When beryllium grain-boundary diffusion along the CSL Σ5 (310)[001] symmetric tilt boundary in face-centred cubic rhodium is calculated with RPBE (remark: the same calculation in r2SCAN missed its lab check), the E_m(Be_Rh–V_Rh) along [001] is 0.73 eV, the E_m(Be_Rh–V_Rh) along [13̄0] is 0.91 eV, the diffusion barrier of the Be interstitial or interstitialcy along [001] is 1.41 eV and the diffusion barrier of the Be interstitial or interstitialcy along [13̄0] is 1.49 eV.